Calculated properties

[PBEsol] Sn6SSe3Te2 (C2/m), on the lattice of Ge6SSe3Te2: density of states within about 0.4 eV of the Fermi level = 0.194 states/eV per atom